{"compound": "zinc-blende InP", "space_group": "F-43m", "system": "vanadium (V, which isn't a vacancy) on In's site", "method": "HSE06", "d_NN(V–P) at q = 0 [Å]": 2.42, "V displacement from the ideal lattice site, charge state 0 [Å]": 0.06}
{"compound": "zinc-blende gallium monophosphide", "system": "vanadium at the gallium position", "method": "HSE06", "d_NN(V–P) at q = 0 [Å]": 2.36, "V displacement from the ideal lattice site, charge state 0 [Å]": 0.07, "d_NN(V–P) at q = -1 [Å]": 2.39, "V displacement from the ideal lattice site, charge state -1 [Å]": 0.10}